| Compound | Space group | Case | Functional | Remark | Result |
|---|---|---|---|---|---|
| Zn4PdHf | No. 191 | neutral N interstitial defect (N_i), 36-site supercell | LDA | - | average DOS within approximately ±0.4 eV of the Fermi level 0.336 states/eV per atom |
| Y8CN3 | No. 166 | - | PBEsol | - | average DOS within approximately ±0.4 eV of the Fermi level 0.806 states/eV per atom |
| GaIn2Te2Se | No. 5 | I substitutional on Se (ISe), site fraction 1/5 | PBEsol | - | average DOS within approximately ±0.4 eV of the Fermi level 0.407 states/eV per atom |
| CuInTe2 (copper indium ditelluride) | No. 160 | neutral Cu on the In site (CuIn), 28-site supercell | PBEsol | - | average DOS within approximately ±0.4 eV of the Fermi level 0.261 states/eV per atom |
| BiLaTe | No. 62 | Zr substitutional on La (ZrLa), site fraction 1/8 | r2SCAN | - | a-axis lattice constant 8.090 Å; cell length b 4.389 Å; c 11.02 Å; mean dopant–neighbour distance over the 9 closest atoms 3.295 Å; lattice volume change on a per-atom basis -2.153 % |
| ScI3 (scandium(III) iodide) | - | Y substitutional on Sc (YSc) in a sheet, site fraction 1/8 | AM05 | - | CBM depth below vacuum 3.8 eV |
| Mo2CaGe2C | No. 123 | N substitutional on C (NC), site fraction 1/4 | PBEsol | - | average DOS within approximately ±0.4 eV of the Fermi level 0.508 states/eV per atom |
| Ta3HfC2As2 | No. 156 | (11-20) facet, film thickness 6.6 Å | r2SCAN | - | average DOS within approximately ±0.2 eV of the Fermi level 0.485 states/eV per atom |
| Mn2O3 (manganic oxide) | No. 206 | neutral O vacancy (VO), O-rich environment, 40 atoms per supercell | r2SCAN+rVV10 | - | ΔEf 3.8 eV |
| ZnAg2Ca3 | No. 123 | - | PBEsol | without LO-TO splitting | maximum zone-center phonon frequency (no LO-TO splitting) 172 cm⁻¹ |
| Bi2Pd5Sr | No. 71 | - | r2SCAN | - | average DOS within approximately ±0.2 eV of the Fermi level 0.459 states/eV per atom |
| In5MgO8 | No. 216 | - | r2SCAN+D3(BJ) | - | average DOS within approximately ±0.4 eV of the Fermi level 0.077 states/eV per atom |